Computed values

Compound; Case; Functional; Remark; Result
H2 adsorbed on Ru(0001) precovered with 1.3 chd per nm²; 1.59 nm² cell, chd: 1,3-cyclohexadiene; rev-vdW-DF2; the search may have missed a lower arrangement of the layer; "adsorbate net charge from Bader charge analysis -0.08 e; work function change upon adsorption, ΔΦ -0.11 eV; highest harmonic wavenumber of the adsorbate 2172 1/cm"
gaseous SiCl2(NHMe2); name: dichloro(dimethylamine)silicon; B2GP-PLYP-D3(BJ)//ωB97X-D3(BJ); not checked against measurements; "ionisation energy (vertical) 8.23 eV; ionization energy (adiabatic) 7.37 eV; adiabatic electron affinity (anion is a weakly bound complex of fragments) 0.33 eV; anion VDE (anion is a weakly bound complex of fragments) 2.55 eV"
transition state in the aqueous cleavage of the Ge-Si bond of Ge(SiH3)2(OH)-SiH3 (a cluster model of SiGe) by water; "3 further explicit waters, in pure water, direct path with no adduct; at this point: Ge-O forms, Ge-Si breaks and H transfer"; B3LYP-D4/C-PCM; -; "interatomic distance r(Ge-Si) for the bond to the departing group 3.547 angstrom; imaginary-mode frequency ν_i (magnitude) 47 1/cm; germanium–oxygen separation along the forming bond 1.934 angstrom; angle between the forming bond and the leaving-group bond 65 deg"
CoSi2; {100}-microfaceted close-packed step (A step) on the (111) surface, fluorite structure, unreconstructed, full Si-Co-Si trilayer termination, single-layer step on vicinal (112), terrace width 8.7 Å, most stable edge in PBEsol at midpoint chemical potentials, lowest-coordinated edge atom 5-fold Si, 1 excess Si per period relative to bulk and terraces; DFT-PBEsol; -; "reduction in step energy per period due to relaxation 106 meV; number of missing neighbors within 2.76 Å per step period, in excess of those of the terraces 2.67; step-edge repeat length 3.76 angstrom; step height h 3.07 angstrom"
the gas-phase dissociation CuCl(NH3) → CuCl + NH3; -; ωB97M-V//ωB97X-D3(BJ); not checked against measurements; bond dissociation energy (BDE) at 0 K 1.72 eV
Zn at the Σ7 (321)[-111] symmetric tilt grain boundary in fcc Cu; one solute atom per 0.96 nm²; RPBE; only its sign in r2SCAN was checked against measurements; Rice-Wang ΔW_sep per solute, no solute migration to a better surface site after cleavage (< 0 embrittling) -0.06 eV
wurtzite ZnO with Li on 4.17% of the cation sites and Ga on 4.17% of the cation sites; stress-free, one quasi-random Zn44Li2Ga2O48 cell; r2SCAN+rVV10; not checked against measurements; longitudinal acoustic velocity along c (open circuit) 6.43 km s⁻¹
thiophene adsorbed on bare θ-TaN(0001), ending in Ta; coverage 1.12 per nm², reacted: split into 2 × C2H2 (on Ta) and S (on Ta), 1 C-C and 2 S-C bonds opened; rev-vdW-DF2; "the same calculation in r2SCAN+rVV10 missed its lab check; the surface is metastable, as it has a lower form; other products may be lower"; energy of reactive adsorption from the gas phase, negative for exothermic adsorption -9.97 eV